r2SCAN+rVV10 run on P-doped silica glass (PSG, atomic P/Si = 1/8, Si32P4O74 supercell), reaction Si-O + HF → Si-F + H-O of one molecule with one Si-O bond, at one 1.61 Å bond picked as typical, with the attacked Si bonded to 4 O, and the leaving O to 2 Si at an angle of 162° to the bond (remark: barely checked against measurements; the glass is a bond-switching model; probably about 0.2 eV too low, to judge by coupled cluster on molecules; a higher saddle may lie on the way) finished: transition-state energy (relative to the free gas and the empty glass) = 1.19 eV, activation barrier (from the molecule's lowest state beside the bond) = 1.95 eV
HSE06-D3(BJ)//r2SCAN+rVV10 run on Si(100)-2×1:H, with a single H on every dimer atom, reaction Mo(C6H6)2 → Mo(C6H6)* + C6H6, 1.18 nm² cell (remark: r2SCAN+rVV10 missed its lab check on barriers; a lower path may exist; a structure isn't fully relaxed; other bonds change too; the saddle covers only part of the step) finished: transition-state energy (relative to the separated reactants) = 1.12 eV
r2SCAN+rVV10 run on SiOCH model surface of methylated a-SiO2 (2.8 Si-CH3/nm², 1.4 OH/nm²), reaction [C2H3O2]* + Hf(NMe2)4 → NMe2* + [C2H3O2]Hf(NMe2)3 (Hf(NMe2)4 = tetrakis(dimethylamido)hafnium) at a full inhibitor layer of acetic acid (bound by AcOH + OH* → C2H3O2* + H2O; 0.7 per nm²), 1.45 nm² cell (remark: not checked against measurements; a higher saddle may lie on the way; an unconfirmed saddle; one patch of a glass that a learned potential made; the slab may have a lower form) finished: transition-state energy (relative to the separated reactants) = 0.21 eV, activation barrier (from the adsorbed state) = 1.01 eV
r2SCAN+rVV10 run on clean Cu(111) surface, reaction HfCp(NMe2)3 → C11H22HfN3* + H* (by C-H scission; HfCp(NMe2)3 = (cyclopentadienyl)tris(dimethylamido)hafnium) at a full inhibitor layer of 3-hexyne (bound by hexyne → C6H9* + ½ H2; 2.7 per nm²), 1.48 nm² cell (remark: not checked against measurements; an unconfirmed saddle; the inhibitors move aside, over an unknown barrier) finished: transition-state energy (relative to the separated reactants) = 0.87 eV, activation barrier (from the adsorbed state) = 1.72 eV, shift of the transition-state energy by the inhibitor (inhibited less uninhibited surface, each at its best site) = 1.52 eV